Formula, Symmetry, Functional, Electron-phonon coupling λ
Zr2Mo3Al, P63/mmc, linear response in r2SCAN, 0.56